DFT results

When a Zr atom (bonded to 4 N, and to 2 Si of the surface) of intact adsorbed Zr(NEtMe)4 on bare (100)-oriented silicon surface with asymmetric dimers in a primitive (2×2) pattern (at a coverage of 0.42/nm²) is calculated with r2SCAN on r2SCAN+rVV10 geometries (remark: partly dissociated, with a bond stretched by over 18%; less sure, as electrons probably drifted into a level that the hole pulls down), the final-state Bader charge of Zr, including the core-hole charge is 1.98 e and the adsorbate Bader electron gain in the core-hole state (overstates charge transfer) is 0.67.

We ran RPBE//rev-vdW-DF2 on the reaction Ir(C2H4)2(acac)* → Ir(CH3C(O)CC(CH3)O)(C2H4)2* + H* on Ir(211) precovered with 7.7 CO per nm² (1.82 nm² cell, acac: acetylacetonate) and found that its E$_a$,app (from the gas-phase reactant) is 4.38 eV and its ΔE$_a$,app (covered − clean), with gas-phase reference states is 4.27 eV.

When Au at an interstitial site (Au$_\text{i}$) in 1T-HfS$_2$ in P$\bar{3}$m1, No. 164 (Δμ$_i$ = 0 for all elements, relative to the elemental phases) is calculated with rev-vdW-DF2 with HSE06 band edges (remark: a lower state may be missing; not checked against measurements), the ΔH$_f$ (E$_F$ = E$_{VBM}$ + E$_g$/2) is 0.87 eV and the equilibrium charge state for a mid-gap Fermi level is 1 e.

We ran r2SCAN+rVV10 on (Mg, Si) co-doped layered hexagonal Al$_{0.67}$Sc$_{0.33}$N with 8.33% Mg and 8.33% Si on the cation sites, layers held flat (fully relaxed, single Al$_{24}$Sc$_{16}$Si$_4$Mg$_4$N$_{48}$ SQS) (remark: the same calculation in HSE06 missed its lab check) and found that its calculated band gap (counting any defect levels) is 1.90 eV.

We ran r2SCAN+rVV10 on a C atom (bonded to 3 H and N; one of 2 alike) of intact adsorbed SiMe3(NMe2) on bare (0001)-oriented slab of hexagonal La$_2$O$_3$ (at a coverage of 0.83/nm²) and found that its min. C-H bond distance is 1.09 Å, its length of the longest carbon–hydrogen bond is 1.10 Å, its length of the C–N bond is 1.47 Å and its height above the topmost non-hydrogen atom of the adsorbate-free surface is 2.7 Å.

When a Ge–Hf defect pair (GeAl–HfAl) in corundum (Al$_2$O$_3$) (lowest-energy configuration for each charge state) is calculated with HSE06 (remark: not checked against measurements), the ΔE$_{form}$ at ε$_{vol}$ = -1.5% (hydrostatic), q = -2, E$_F$ at VBM is 701 meV, the ΔE$_{form}$ at ε$_{vol}$ = +1.5% (hydrostatic), q = -2, E$_F$ at VBM is -692 meV, the change in defect formation energy at -2% biaxial strain in the (001) plane for charge state -2, with the Fermi level at the VBM is 1870 meV, the change in defect formation energy at +2% biaxial strain in the (001) plane for charge state -2, with the Fermi level at the VBM is -2221 meV, the change in defect formation energy at -1% strain under uniaxial stress along [100], charge state -2, Fermi level at the VBM is 316 meV and the change in defect formation energy at +1% strain under uniaxial stress along [100], charge state -2, Fermi level at the VBM is -400 meV.

When the nearest metal to an H on metal at an O vacancy holding one H (charge -1; with two electrons trapped on metals) in a-InGaZnO$_4$ at a low density of 4.75 g/cm³ is calculated with HSE06 ΔSCF on r2SCAN geometries (remark: not checked against measurements; a learned potential made the glass; some sites may ionize in a larger cell; most sites are probably less stable than at charge +1), the dispersion (1 s.d.) of zinc 2p core-level shifts among the 5 such sites occupied by zinc is 0.45 eV.

When a Mg–Si defect pair (MgZr–SiZr) in monoclinic ZrO$_2$ in P2$_1$/c, No. 14 (charge -1, spin 1/2, about C1 symmetry, nucleus: Mg with 7 O at 2.04 to 2.42 Å, part of the defect, 4.79 Å from the atom with the most spin) is calculated with DD-PBE0 on HSE06 geometries (remark: this charge is never the stable one), the e²qQ/h for ²⁵Mg is 4.72 MHz and the site spin magnetisation (Voronoi-cell integration) is 0.001 electrons.

When a Br atom occupying an O lattice site (BrO) in bixbyite In$_2$O$_3$ (spin-polarized, total moment 1 μB at charge state +2 and 0 μB at charge state +1) is calculated with HSE06 + one-dimensional multiphonon theory (remark: the host also self-traps holes; the repulsion is overstated; such values missed their lab check badly, and real capture can be far faster), the direct multiphonon hole capture cross-section at room temperature, charge state +1 is 1.6e-22 cm², the direct multiphonon hole capture cross-section at 450 K, charge state +1 is 2.5e-21 cm², the direct multiphonon hole capture coefficient at room temperature for the defect in charge state +1 is 8.2e-16 cm³/s and the E$_a$ of the hole-capture cross-section σ$_p$(T) around 300 K (initial charge state q = +1) is 0.20 eV.

We ran r2SCAN+rVV10 on a Si atom (in H2ISi; bonded to 2 H and I, and to P of the surface) of reacted SiH2I2 (split into H2ISi (on In and P) and I (on In)) on clean InP(110) (at a coverage of 0.68/nm²) (remark: other products may be lower) and found that its min. Si-H bond distance is 1.48 Å, its length of the longest silicon–hydrogen bond is 1.49 Å, its length of the Si–I bond is 2.50 Å, its adsorbate–surface Si–P bond length is 2.21 Å and its height above the topmost non-hydrogen atom of the adsorbate-free surface is 1.3 Å.

We ran r2SCAN with semicore states on an O atom (bonded to 1 In and 2 Zn at 1.90 to 2.05 Å) in a-InGaZnO (In:Ga:Zn = 5:1:3) (pristine, quenched model 5) (remark: such values missed their lab check; a learned potential made the glass) and found that its ¹⁷O quadrupole coupling constant (C_Q) is 4.45 MHz.

We ran transition-state theory on r2SCAN+rVV10 on the reaction O-SiMe2Cl* + O3 → O-SiMeCl(OOOMe)* (oxidant's insertion; following O-H* + SiMe2Cl2 → O-SiMe2Cl* + HCl; the grafted Si is bonded to one O of the surface) on α-cristobalite SiO$_2$(101) with 4.9 single Si-OH groups per nm² (slab model with a 1.63 nm² lateral cell) (remark: not checked against measurements; one determinant describes ozone poorly) and found that its log rate (base 10, s⁻¹ per free site) with the gas at 1 Torr as the initial state, at 100 °C is -8.7, its log rate (base 10, s⁻¹ per free site) with the gas at 1 Torr as the initial state, at 200 °C is -6.6, its log rate (base 10, s⁻¹ per free site) with the gas at 1 Torr as the initial state, at 300 °C is -5.2 and its log rate (base 10, s⁻¹ per free site) with the gas at 1 Torr as the initial state, at 400 °C is -4.1.

We ran r²SCAN on an O atom (bonded to 2 In and 2 Zn; 3.15 Å from the defect) at interstitial H (charge -1; as H on metal; nearest metals In at 1.8 Å, In at 2.0 Å, Ga at 3.2 Å, Zn at 3.3 Å and Ga at 3.5 Å) in a-InGaZnO (In:Ga:Zn = 3:1:1) (remark: not checked against measurements; a learned potential made the glass; usually not the lowest form at this charge; without the cell's charged background, about 0.2 eV higher per unit of positive charge; with the core hole its sign may differ) and found that its initial-state oxygen 1s core-electron binding energy minus its mean value in the film without defects is -0.11 eV and its O 1s binding energy shift in the initial-state approximation, relative to the same atom without the defect is -0.29 eV.

When a S–vacancy defect pair (SO–VO) in monoclinic HfO$_2$ (3-fold Hf-coordinated O site (mean distance 2.08 Å) and 3-fold Hf-coordinated O site (mean distance 2.08 Å), total magnetic moment 1 μB for q = +3 and 0 μB for q = +2, metastable configuration for q = +2) is calculated with HISS + one-dimensional multiphonon theory with HSE06 coupling (remark: it has rearranged away from the named sites; one charge is never the lowest (negative U); the host also self-traps holes; the repulsion is overstated; such values missed their lab check badly, and real capture can be far faster), the direct multiphonon hole capture cross-section at room temperature, charge state +2 is 2e-19 cm².

We ran PBEsol on HSE06 geometries on a Sn–F defect pair (Sn$_\text{Ga}$–F$_\text{i}$) in GaN (charge +1, spin 1/2, about C1 symmetry, nucleus: N with 4 Ga at 1.93 to 1.96 Å, 2.74 Å from the atom with the most spin) and found that its isotropic part of the nitrogen-14 hyperfine tensor is 12.6 MHz, its ¹⁴N anisotropic hyperfine constant b (A∥ = a + 2b) is 5.29 MHz, its C$_Q$(¹⁴N) is 0.18 MHz and its site spin magnetisation (Voronoi-cell integration) is 0.102 electrons.

We ran r²SCAN on a Zn atom (bonded to 4 O; 2.84 Å from the defect) at an O vacancy (charge +2; the missing O was bonded to 1 Ga and 3 Zn; nearest metals Zn at 2.0 Å, Zn at 2.5 Å, Zn at 2.8 Å, Zn at 2.8 Å and Ga at 3.0 Å) in a-InGaZnO (In:Ga:Zn = 1:3:6) (remark: such values missed their lab check; a learned potential made the glass; includes a lasting rearrangement of the glass) and found that its ⁶⁷Zn NMR quadrupolar coupling parameter C_Q is -13.3 MHz and its quadrupolar asymmetry parameter η$_Q$ is 0.39.

We ran rev-vdW-DF2 on MoOBr/MoSi$_2$(110) (tetragonal phase, Mo/Si-terminated) and found that its shortest Mo-Si distance (adsorbate Mo, surface Si) is 2.37 Å, its d$_{min}$(Mo_ads-Mo_surf) is 2.83 Å, its shortest Br-Mo distance (adsorbate Br, surface Mo) is 2.74 Å, its shortest O-Mo distance (adsorbate O, surface Mo) is 2.07 Å, its d(Mo–Br) in the adsorbate is 2.54 Å and its d(Mo–O) in the adsorbate is 1.80 Å.

When a capacitor stack at 0 V (film: wurtzite Al$_{0.86}$B$_{0.14}$N (0001), both electrodes: Mo-terminated MoN (0001)) (8 cation monolayers (ML), ordered zigzag-chain arrangement of the rarer cation, NiAs-type MoN lattice-matched to the film by strain, one domain) is calculated with LDA on r2SCAN+rVV10 geometries (remark: not checked against measurements; the electrode is strained by up to 6.4%; an interface reacted), the internal electric field along the film normal (positive along the polarization) is 1.0 MV/cm.

When Ni segregant at the N-terminated Mo(110)/TiN(111) coincidence interface (one solute atom per 0.98 nm², with TiN strained 0.2% and -2.7% to fit a 14:13 surface-cell match at 0.8° rotation) is calculated with r²SCAN (remark: not checked against measurements; an idealized interface, with no sites tried inside the TiN; the fracture surfaces are metastable), the solute segregation energy to the free TiN fracture surface relative to a substitutional site in bulk Mo (negative if bound) is -1.30 eV.

When the reactant complex of the gas-phase silylation Cu(iPr-amd) + Si2Cl6 → Cu(SiCl3) + SiCl3N(C(CH3)(NCH(CH3)2))(CH(CH3)2) (singlet; iPr-amd: N,N'-diisopropylacetamidinate) is calculated with ωB97X-D3(BJ), the Si-N bond distance (bond that forms during the reaction) is 1.78 Å and the silicon-nitrogen bond order from Mayer analysis for the bond that the reaction forms is 0.96.

We ran PBEsol on HSE06 geometries on a Si dangling bond (backed by three O) (charge +1; 5.7 Å into the amorphous SiO2 from the interface; nearest its centre are Si at 0.0 Å, O at 1.5 Å and O at 1.5 Å) in a stack of nitrided SiO2 on Si0.75Ge0.25(110) strained to Si (remark: atoms' shifts narrowly missed their lab check; one small model of the interface) and found that its defect-induced Si 2p core-level binding-energy shift without final-state effects, for an individual atom 3.8 Å from the defect centre is 0.62 eV and its defect-induced O 1s core-level binding-energy shift without final-state effects, for an individual atom 3.9 Å from the defect centre is 0.58 eV.

When cubic BN (F-43m) with Ge on 1.56% of the B sites (1.3×10²¹ cm⁻³) (periodic array of neutral dopants, at the undoped r2SCAN lattice, no spin-orbit coupling) is calculated with LAK on r2SCAN geometries (remark: the same calculation in HSE06 missed its lab check), the calculated bandgap shift upon doping, measured between the host-like band edges is -0.115 eV.

When the reaction Si3H8* → SiH3SiH2SiH2* + H* on Si-terminated MnP-type RhSi(011) (axes b < a < c) precovered with 4.4 CH2CHCH2 per nm² (slab area 1.58 × 10⁻¹⁴ cm² per cell) is calculated with rev-vdW-DF2 (remark: this method missed its lab check on clean surfaces' barriers; the layer rearranges into a higher form than its reference, and a lower one may exist), the forward barrier E$_a$,fwd, referenced to the adsorbed reactant is 1.54 eV and the E$_a$,app (from the gas-phase reactant) is 1.09 eV.

We ran PBEsol on r2SCAN geometries on In in solid solution in orthorhombic TiSi in Pnma, No. 62 (chemical potentials bounded by the elemental phases or spontaneous vacancy formation, competing compounds not considered) (remark: not checked against measurements) and found that its Ti-rich equilibrium activation enthalpy of interstitial diffusion, with its most stable site as the zero of energy is 7.16 eV and its Si-rich equilibrium activation enthalpy of interstitial diffusion, with its most stable site as the zero of energy is 5.46 eV.